Calculations on a Ga atom (with a share of the trapped electrons; neighbours O at 1.84, 1.91 and 1.91 Å; nearest metal In at 2.67 Å; 1.42 Å from the defect) at an O vacancy (charge 0; the missing O was bonded to 1 In, 1 Ga and 1 Zn; nearest metals In at 1.4 Å, Ga at 1.4 Å, Zn at 2.6 Å, Zn at 3.4 Å and Zn at 3.5 Å) in low-density non-crystalline InGaZnO₄ (mass density 5.24 g/cm³) with r²SCAN (remark: not checked against measurements; a learned potential made the glass; with the core hole its sign may differ) yield an initial-state Ga 1s binding-energy shift (relative to its element's mean in the defect-free film) of 0.51 eV and an initial-state Ga 1s binding-energy shift (relative to the same atom without the defect) of 0.68 eV.
Calculations on the reaction SiCl2(g) + CH3* → CH2(SiHCl2)* (insertion in a surface bond) at a surface C atom on otherwise H-terminated 4H-SiC(0001̄) (adjacent C-H group, surface supercell of 0.98 nm²) with RPBE//r²SCAN+rVV10 (remark: not checked against measurements) yield an activation barrier (from the adsorbed state) of 1.98 eV, a transition-state energy (relative to the separated reactants) of 2.11 eV, a reverse barrier of 2.83 eV and an overall barrier (largest rise from any state to a later one) of 2.11 eV.
With optB88-vdW//rev-vdW-DF2, we obtain for the elementary step SiH₂OC(CH₃)(CHC(CH₃)(O))(ads) → acac(ads) + SiH₂(ads) on the Mo(111) surface (acac: acetylacetonate) (remark: not checked against measurements) a reaction energy (each species adsorbed separately) of -0.41 eV.
Calculations on the gas-phase reaction [InH]2 → 2 InH with ωB97M-V//PBE0-D3(BJ) (remark: not checked against measurements) yield a dissociation enthalpy at 298 K of 108.0 kJ/mol, a Gibbs energy of reaction at 298 K and 1 bar of 71 kJ/mol, a Gibbs energy of reaction at 500 K and 1 bar of 46 kJ/mol and a Gibbs energy of reaction at 700 K and 1 bar of 22 kJ/mol.
Calculations on wurtzite Al₀.₈₃Sc₀.₁₇N with charge-compensating vacancies on 4.17% of cation sites and 4.17% of N sites (stress-free, Al₃₈Sc₈N₄₆ SQS supercell, one configuration) with r²SCAN+rVV10 (remark: this method missed its lab check) yield an electromechanical coupling kt² of 16.2 %.
With ωB97X-D3(BJ), we obtain for the ligand redistribution SiHCl₃(g) + Si₂H₆(g) → SiH₂Cl₂(g) + SiH₃SiH₂Cl(g) a Si-H distance (new bond in the first product) of 1.47 Å, a Si-H Mayer bond order (new bond in the first product) of 0.94, a Hirshfeld charge on the Si in the first product of 0.35 e, a Si-Cl distance (new bond in the second product) of 2.06 Å, a Si-Cl Mayer bond order (new bond in the second product) of 1.11 and a Hirshfeld charge on the Si at the reaction site in the second product of 0.25 e.
With HSE, we obtain for an O vacancy near an interface of the HfO₂/SiO₂/Si(001) stack (0.1 Å past interface 1, in the a-SiO₂ film covering the top (001) face of Si, site's bonded neighbours: 2 Si) (remark: one site in one model; this method missed its lab check) an effective correlation energy U (charge -1) of -1.62 eV.
Calculations on the point defect Y_Ga in GaP (zero net charge) with HSE06 (partly with r²SCAN force constants) + T-matrix (remark: not checked against measurements; from a small supercell, whose images affect the defect strongly) yield a resonant phonon-scattering frequency of 1.9 THz.